Calculated properties

When the point defect W_Ta in SrGaTaO5 (space group C2/c, no. 15) (in the growth that favours it most) is calculated with r²SCAN with HSE06 band edges, the formation energy with Fermi level in mid gap is -0.32 eV. We ran r²SCAN+rVV10 with HSE06 band edges on the point defect Gd_Y in BaY2Te4 (space group Pnma, no. 62) (site 4c at 0.06 0.25 0.39, in the growth that favours it most) and found that its formation energy with Fermi level in mid gap is 0.00 eV. When the point defect Ti_Y in orthorhombic YF3 (space group Pnma, no. 62) (in the growth that favours it most) is calculated with r²SCAN with HSE06 band edges (remark: further charges may be stable), the formation energy with Fermi level in mid gap is 0.92 eV. When the point defect Nb_Mo in double perovskite Sr2ZnMoO6 (space group I4/m, no. 87) (in the growth that favours it most) is calculated with r²SCAN with HSE06 band edges, the formation energy with Fermi level in mid gap is 0.36 eV. When the point defect F_O in hexagonal perovskite BaNiO3 (in the growth that favours it most) is calculated with r²SCAN with HSE06 band edges (remark: further charges may be stable), the formation energy with Fermi level in mid gap is 0.75 eV. When the point defect Cl_O in Ba4Sb6O19 (space group I23, no. 197) (site 2a at 0 0 0, in the growth that favours it most) is calculated with r²SCAN with HSE06 band edges (remark: further charges may be stable), the formation energy with Fermi level in mid gap is -0.61 eV. When the point defect Nb_Zr in Sr7Zr(BO3)6 (space group R-3, no. 148) (in the growth that favours it most) is calculated with r²SCAN with HSE06 band edges, the formation energy with Fermi level in mid gap is -0.08 eV. When Nb on W's site in RbLaW2O8 (space group C2/m) (site 4h at 0 0.34 0.5, in the growth that favours it most) is calculated with r²SCAN with HSE06 band edges, the formation energy with Fermi level in mid gap is 0.42 eV. When the point defect Sb_Ge in clinoenstatite-type MgGeO3 (in the growth that favours it most) is calculated with r²SCAN with HSE06 band edges, the formation energy with Fermi level in mid gap is 1.39 eV. We ran r²SCAN with HSE06 band edges on N on S's site in 3R beta-CuSCN (space group R3m) (in equilibrium with the phases into which the crystal would decompose) and found that its formation energy with Fermi level in mid gap is -0.19 eV. We ran r²SCAN with HSE06 band edges on the point defect Si_V in LaV2O6(IO3) (space group Pbcm, no. 57) (site 4c at 0.47 0.25 0, in equilibrium with the phases into which the crystal would decompose) (remark: further charges may be stable) and found that its formation energy with Fermi level in mid gap is 1.36 eV. We ran r²SCAN with HSE06 band edges on the point defect Nb_Zr in wadeite (K2ZrSi3O9) (in the growth that favours it most) and found that its formation energy with Fermi level in mid gap is -1.00 eV.